Calculated properties

A vanadium-on-cadmium substitution in Mg$_{3}$CdTe$_{4}$ (space group P$\bar{4}$3m) (atomically ordered alloy) was studied in r2SCAN+rVV10 with HSE06 band edges (remark: spin-orbit coupling matters here, and is left out; less sure for a partly filled d or f shell; the host's gap may be too narrow; this method missed its lab check), where its (+1/0) defect level above the top of the valence band equals 1.20 eV and its (+1/0) defect level below the bottom of the conduction band equals 1.55 eV.
Within DFT-LDA, perovskite BaTiO3 with 1 In for Ti and 1 F for O in 8 formula units (lowest arrangement found, stress-free, space group P1, pseudocubic axes a ≤ b ≤ c) (remark: not checked against measurements; includes local shifts around the defects) is found to have an average Ti polar off-centering along a of 0.067 Å, an average polar shift of Ti in the b direction of 0.097 Å and an average c-axis polar displacement of titanium atoms of 0.056 Å.
gaseous MeCp (name: methylcyclopentadienyl radical) was studied in G0W0@ωB97X-D3(BJ)//ωB97X-D3(BJ) (remark: not checked against measurements), where its binding energy of occupied level 19 counted down from the HOMO, degenerate levels counted once equals 26.7 eV.
a short-circuited RuAl(110)/Hf$_{0.5}$Zr$_{0.5}$O$_{2}$(001)/RuAl(110) capacitor with a ferroelectric Pca2_1 film (8 cation planes thick, ordered alloy, CsCl-type RuAl strained to fit the film, abrupt single-domain model, polarization counted from cubic fluorite, with 1/2 O removed and 1/2 N added for each outermost cation at its top interface, polarized toward the top interface) was studied in r2SCAN+rVV10 (remark: not checked against measurements; includes any change in the interface's reconstruction), where its energy change from the stoichiometric interface (relative to O2 and N2 at 0 K, uncorrected) equals 2.48 eV per O replaced.
Within optB86b-vdW on r2SCAN geometries, vacancy-mediated cadmium diffusion in titanium (space group P6$_{3}$/mmc) (on the Ti sublattice, in a pair with one Ti vacancy) (remark: not checked against measurements; a structure wasn't relaxed in its final electronic state) is found to have a migration barrier within the (001) plane of 0.62 eV, an upper limit on the migration energy for diffusion in all three dimensions of 0.72 eV, a highest saddle-point energy for solute jumps, relative to the most stable solute–vacancy pair of 0.56 eV and a binding energy of the solute–vacancy pair (positive values mean binding) of 0.17 eV.
boron monoarsenide (space group F$\bar{4}$3m) (uniaxial tension along [100] superimposed on a constant hydrostatic pressure of 8 GPa, other stress components relaxed, stress and strain relative to the hydrostatic state) was studied in r2SCAN meta-GGA, where its σ$_{true}$ at 15% tensile strain equals 41.0 GPa, its σ$_{true}$ at 17.5% tensile strain equals 46.6 GPa, its σ$_{true}$ at 20% tensile strain equals 51.6 GPa, its σ$_{true}$ at 22.5% tensile strain equals 56.0 GPa, its σ$_{true}$ at 25% tensile strain equals 59.1 GPa and its σ$_{true}$ at 27.5% tensile strain equals 61.2 GPa.
Within TASK, near-interface V_P, fully strained (pseudomorphic) In$_{0.5}$Ga$_{0.5}$As on InP(001) (2.3 Å deep in InP, measured from interface 1) (remark: one site in one model; a metastable level in HSE06; the same calculation in HSE06 missed its lab check) is found to have an energy of the +1/0 transition level relative to the valence-band edge of In$_{0.5}$Ga$_{0.5}$As of 0.54 eV and an energy of the 0/-1 transition level relative to the valence-band edge of In$_{0.5}$Ga$_{0.5}$As of 0.38 eV.
Within r2SCAN meta-GGA, an O atom (bonded to 1 In and 2 Ga; 3.75 Å from the defect) at interstitial H (charge -1; as H on metal; nearest metals Zn at 1.7 Å, Zn at 1.7 Å, Ga at 2.6 Å, Ga at 3.1 Å and In at 3.3 Å) in amorphous In-Ga-Zn oxide (In:Ga:Zn = 1:4:1) (remark: such values missed their lab check; a learned potential made the glass; usually not the lowest form at this charge) is found to have a ¹⁷O QCC (C_Q) of 5.23 MHz and an asymmetry parameter η of the electric field gradient tensor of 0.11.